HfN (P63/mmc) by GGA-PBE -> electronic DOS in a window of about ±0.2 eV centered on the Fermi energy 0.255 states/eV per atom
HfTi$_4$N$_5$ (C2/m, No. 12) by r²SCAN -> computed VBM–CBM gap 0.00 eV
InGaAlAs$_3$ (Cm, No. 8) by GGA-PBE -> theoretical density 4.741 g/cm^3, mean nearest-neighbor separation 2.511 Å, cell length a 13.79 Å, unit-cell parameter b 4.157 Å, cell length c 5.893 Å, conventional unit cell angle β 115.3 deg
Na$_2$MgZn (P6$_3$/mmc, No. 194) by PET-MAD-S 1.6 (machine-learned potential) -> lowest q = 0 optical phonon frequency ν$_{opt}$ (minus sign if imaginary) 54.72 cm⁻¹
CaF2-type nickel disilicide, uniaxial [001] strain of -1.5% by rSCAN -> electronic DOS in a window of about ±0.2 eV centered on the Fermi energy 0.270 states/eV per atom, average band velocity magnitude at E$_F$ 7.116 10⁵ m/s
R8 germanium, (0001) in-plane biaxial strain of +2.4% by MACE-MPA-0 (machine-learned potential) -> total energy per atom referenced to zero strain 7.070 meV atom⁻¹, avg. in-plane stress (+ = tension) 2.134 GPa
Zr$_2$MoRu$_3$Si$_3$ (Amm2, No. 38), uniaxial [100] strain of -1% by PET-OMat-S (machine-learned potential) -> V/N 15.3 Å³ per atom
PtSnMoS$_6$ (P3m1, No. 156) by GGA-PBE -> electronic DOS in a window of about ±0.2 eV centered on the Fermi energy 0.170 states/eV per atom